With a learned potential, which relaxed it where DFT didn't, we obtain for Ti3NiB4 (space group P-6m2) a MLIP-relaxed volume of 9.98 Å^3/atom, a MLIP formation energy of the MLIP-relaxed structure of -0.757 eV/atom and a distance to the convex hull for the structure optimised solely with a machine-learnt potential of 118 meV atom⁻¹. With a learned potential, which relaxed it where DFT didn't, we obtain for Nb3Ni2Rh4B6 (space group P1) a MLIP-relaxed volume of 10.61 Å^3/atom, a MLIP formation energy of the MLIP-relaxed structure of -0.531 eV/atom and a distance to the convex hull for the structure optimised solely with a machine-learnt potential of 47 meV atom⁻¹. With a learned potential, which relaxed it where DFT didn't, we obtain for trigonal AgSn4Sb4P (space group P3m1, #156) a MLIP-relaxed volume of 26.58 Å^3/atom, a MLIP formation energy of the MLIP-relaxed structure of 0.077 eV/atom and a distance to the convex hull for the structure optimised solely with a machine-learnt potential of 113 meV atom⁻¹. Calculations on SrRh4As4 (space group I4/m) with a learned potential, which relaxed it where DFT didn't yield a MLIP-relaxed volume of 18.51 Å^3/atom, a MLIP formation energy of the MLIP-relaxed structure of -0.558 eV/atom and a distance to the convex hull for the structure optimised solely with a machine-learnt potential of 165 meV atom⁻¹. Calculations on rhombohedral Sc2Be2P3 (space group R-3m, #166) with a learned potential, which relaxed it where DFT didn't yield a MLIP-relaxed volume of 15.26 Å^3/atom, a MLIP formation energy of the MLIP-relaxed structure of -1.077 eV/atom and a distance to the convex hull for the structure optimised solely with a machine-learnt potential of -1 meV atom⁻¹.